LAK on r2SCAN geometries predicts that an In atom (bonded to 5 O at 2.09 to 2.24 Å) in non-crystalline In-Zn oxide of metal composition In:Zn = 2:1 (defect-free quenched configuration #5) (remark: such values missed their lab check, which had only other elements; a learned potential made the glass) has an indium-115 quadrupolar coupling C_Q of 185 MHz.